DFT results

| Compound | Symmetry | Method | Result |
|---|---|---|---|
| Li2CN2 | I4/mmm | r2SCAN, of the electrons alone, at long wavelengths | refractive index 1.620; birefringence 0.413 |
| OsLiP | P4/nmm | r2SCAN | formation energy -0.55 eV/atom |
| cesium hexafluoroiodate(V) (CsIF6) | R-3 | r2SCAN+rVV10 | density 4.34 g/cm³; cohesive energy 3.03 eV/atom |
| B20 RuGe | P213 | r2SCAN | magnetic moment 0.00 μB/atom |
| KGaGe | P4/nmm | r2SCAN | density 3.91 g/cm³; energy above competing phases 69 meV/atom; cohesive energy 2.74 eV/atom; states at Fermi level 0.17 per eV per atom |
| Ru2TiHf | P4/mmm | r2SCAN | formation energy -0.82 eV/atom |
| HoBiCd2O6 | R3 | PBEsol, of the electrons alone, at long wavelengths | refractive index 2.352; birefringence 0.057 |
| HfAgTlTe3 | P21/m | HSE06 | calculated least direct gap 1.02 eV |